With r2SCAN, we obtain for neutral Sc on the Hf site (site 2 of 2) in Sc2Hf3NbN6 in C2/m (36-atom supercell) a density of states within about 0.4 eV of the Fermi energy of 0.253 states/eV per atom.